Calculated properties

formula	space group	system	lab value	functional	remark	result
orthorhombic HfNb2C2	Immm	-	-	r2SCAN meta-GGA	-	elastic shear modulus 138 GPa; tensile modulus 341 GPa
trigonal Sr5Ta4O15	P-3m1	-	-	r²SCAN+rVV10	-	total magnetic moment per atom 0.0 μB/atom
hexagonal Ti2Nb2SiC3	P6_3/mmc	-	-	r2SCAN meta-GGA	-	bulk modulus 239 GPa
orthorhombic lanthanum gallate	Pnma	-	density 7.208 g/cm³ (perovskite, from unit-cell volume)	r²SCAN+rVV10	-	theoretical density 7.28 g/cm³; energy relative to the most stable decomposition products -45 meV atom⁻¹; atomization energy per atom 6.21 eV atom⁻¹
Ti2S3	C2/m	-	Ti2S3 (phase not stated): density 3.71 g/cm³	r2SCAN meta-GGA	-	theoretical density 3.66 g/cm³; energy relative to the most stable decomposition products 22 meV atom⁻¹; atomization energy per atom 5.25 eV atom⁻¹; DOS at EF 0.61 per eV per atom
(101) brown phase BaNd2CuO5 surface	-	-	-	r2SCAN meta-GGA	-	surface energy per unit area 1.1 J m-2
MoRu6Al5	Immm	-	-	r2SCAN meta-GGA	-	cell volume per atom 14 Å3/atom
(0001) hexagonal Hf2ZnN surface	P6_3/mmc	-	-	RPBE	on the Hf side of (0001), next to Hf	DFT-RPBE N2 dissociation barrier relative to the adsorbed molecule 0.57 eV; E_ads(dissociated N2, adjacent fragments, RPBE) -4.67 eV
monoclinic SrW2O6	C2/m	-	-	derived from HSE06, and from the study of self-trapping (r²SCAN, with the carrier's self-interaction removed), with any spin-orbit correction	-	computed band gap (including any spin-orbit correction) minus the self-trapped electron level depth 1.43 eV
trigonal Pt2In3	P-3m1	-	-	r²SCAN+rVV10	-	computed E_gap 0.0 eV
triclinic FeB12S11O54	P1	-	-	r²SCAN+rVV10	-	theoretical density 2.84 g/cm³; energy relative to the most stable decomposition products 40 meV atom⁻¹; atomization energy per atom 5.18 eV atom⁻¹
Ag3SbS3	P212121	-	Ag3SbS3 (pyrargyrite, R3c): optical gap 1.93 eV (single crystal, 300 K, synthetic crystal, absorption edge)	HSE06 hybrid DFT	-	computed lowest direct bandgap 2.12 eV; computed Eg^SOC 2.09 eV
wollastonite (CaSiO3)	P-1	(001) surface	-	r2SCAN meta-GGA	-	ionization potential 6.1 eV
trigonal CaZn2N2	P-3m1	-	-	r2SCAN meta-GGA	-	total magnetic moment per atom 0.0 μB/atom
(111) cubic Ag3ZrTe4 surface	P-43m	-	-	r²SCAN+rVV10	-	surface energy per unit area 0.5 J m-2
Y3Pd2	R-3	(10-11) surface	-	r2SCAN meta-GGA	-	work function Φ 3.2 eV
CuAu-ordered In0.5Ga0.5P	-	calcium on the indium site	-	r²SCAN, against HSE06's band edges	-	acceptor ionization energy 0.17 eV; ionisation energy of the defect's deepest level with respect to the closer band edge 0.17 eV
cubic Ta2NbIr	Fm-3m	-	-	r2SCAN meta-GGA	-	theoretical density 16.14 g/cm³; energy relative to the most stable decomposition products 80 meV atom⁻¹; atomization energy per atom 7.77 eV atom⁻¹; DOS at EF 0.27 per eV per atom
(010) orthorhombic FeCo2Sn3 surface	Pmma	-	-	RPBE	-	adsorption energy of atomic hydrogen at the GGA-RPBE level -0.48 eV; ΔE_ads(OH) at the RPBE level -0.12 eV; E_ads(H) − E_ads(OH) (RPBE) -0.37 eV
Ti4N	Pmna	(010) surface	-	r2SCAN meta-GGA	-	adsorption energy of the undissociated H2O molecule with the r²SCAN meta-GGA -1.24 eV
rutile-type rhodium dioxide	-	-	-	DFT (PBEsol)	-	mean surface energy of the equilibrium morphology 1.58 J m-2; percentage area of the main crystallographic form in the equilibrium habit 46 %; ECS flatness 1; elongation ratio of the Wulff shape 1.11; Wadell sphericity of the Wulff polyhedron 0.91; nanoparticle formation energy (size 5 nm) -0.763 eV atom⁻¹
Ti3SnC4	Pm-3m	(211) surface	-	r2SCAN meta-GGA	-	work function Φ 3.6 eV
monoclinic GaAl2P3	Cc	-	-	HSE06 hybrid DFT	-	p-type Fermi surface complexity factor calculated with the HSE06 hybrid functional 2.9; hole mass mh along the lowest-mass direction with the HSE06 hybrid functional 0.61 m0; mh* in the heaviest direction (HSE06) 0.63 m0; minimum vertical separation between the two highest valence bands near the VBM (HSE06) 0.00 eV; assured valence-band Fermi surface complexity factor Nv*K* from HSE06 2.9; assured hole density-of-states effective mass (HSE06) 1.26 m0
tetragonal lanthanum copper oxyselenide (LaCuOSe)	P4/nmm	carriers: holes	-	HSE06 hybrid DFT	-	hole mass mh along the lowest-mass direction with the HSE06 hybrid functional 0.60 m0; mh* in the heaviest direction (HSE06) 2.74 m0; assured hole density-of-states effective mass (HSE06) 0.84 m0; p-type Fermi surface complexity factor calculated with the HSE06 hybrid functional 1.0; assured valence-band Fermi surface complexity factor Nv*K* from HSE06 1.0; minimum vertical separation between the two highest valence bands near the VBM (HSE06) 0.14 eV